First-principles data

Q: What does r2SCAN+rVV10 give for cesium copper trichloride (CsCuCl<sub>3</sub>) (P6<sub>3</sub>, No. 173)?
A: The net spin moment is 0.00 μB per atom.

Task: estimate the r2SCAN+U result for Mn<sub>3</sub>Br<sub>5</sub> (Pm, No. 6).
Answer: net spin moment 0.62 μB per atom

Task: estimate the DFT-r2SCAN result for ThGeS (I4/mmm, No. 139).
Answer: net spin moment 0.00 μB per atom

Q: What does DFT-r2SCAN give for UCo3B2 (P6/mmm)?
A: The net spin moment is 0.27 μB per atom.

Q: What does LAK give for LiCaP (P-62m, No. 189)?
A: The net spin moment is 0.00 μB per atom.

Task: estimate the DFT-r2SCAN result for KMoF4 (C2/m).
Answer: net spin moment 0.00 μB per atom

Q: What does r2SCAN+rVV10 give for HoYO<sub>2</sub>Br<sub>2</sub> (P4/n, No. 85) (remark: 4f moments left out)?
A: The net spin moment is 0.00 μB per atom.

Q: What does DFT-PBE give for LiTaOsSi (F-43m, No. 216)?
A: The net spin moment is 0.00 μB per atom.

Task: estimate the r2SCAN0 result for Ra<sub>2</sub>BeF<sub>6</sub> (I4/mmm, No. 139).
Answer: net spin moment 0.00 μB per atom

Task: estimate the DFT-PBE result for Cs<sub>2</sub>KCl (P4/nmm, No. 129).
Answer: net spin moment 0.00 μB per atom

Q: What does DFT-r2SCAN give for Tl<sub>2</sub>TaF<sub>7</sub> (P-4m2, No. 115)?
A: The net spin moment is 0.00 μB per atom.

Task: estimate the DFT-r2SCAN result for La5YGe2N2 (P4mm).
Answer: net spin moment 0.34 μB per atom

Task: estimate the DFT-r2SCAN result for Ba<sub>3</sub>SrB<sub>8</sub>O<sub>16</sub> (P2, No. 3).
Answer: net spin moment 0.00 μB per atom

Task: estimate the r2SCAN+rVV10 result for Na2GeS3 (Cmc21).
Answer: net spin moment 0.00 μB per atom

Q: What does DFT-r2SCAN give for Zn (R-3m)?
A: The net spin moment is 0.00 μB per atom.

Task: estimate the r2SCAN+rVV10 result for FeCrBr6 (R3).
Answer: net spin moment 0.00 μB per atom

Q: What does r2SCAN+rVV10 give for AgZr<sub>3</sub>Te<sub>6</sub> (R-3, No. 148)?
A: The net spin moment is 0.00 μB per atom.

Q: What does DFT-PBE give for Tb<sub>6</sub>Ni<sub>7</sub>Ga<sub>5</sub> (Cm, No. 8) (remark: 4f moments left out)?
A: The net spin moment is 0.00 μB per atom.

Task: estimate the DFT-r2SCAN result for BaBeSi (P6<sub>3</sub>/mmc, No. 194).
Answer: net spin moment 0.00 μB per atom

Q: What does r2SCAN+rVV10 give for RbInTe<sub>2</sub> (I-4m2, No. 119)?
A: The net spin moment is 0.00 μB per atom.

Q: What does DFT-r2SCAN give for Nb4N5 (I4/m)?
A: The net spin moment is 0.00 μB per atom.

Task: estimate the DFT-r2SCAN result for GdHfH<sub>4</sub> (P4/mmm, No. 123).
Answer: net spin moment 1.19 μB per atom

Q: What does PBE0 give for potassium bicarbonate (KHCO<sub>3</sub>) (P1, No. 1)?
A: The net spin moment is 0.00 μB per atom.

Q: What does DFT-r2SCAN give for Sr2CoReO6 (I4/m)?
A: The net spin moment is 0.00 μB per atom.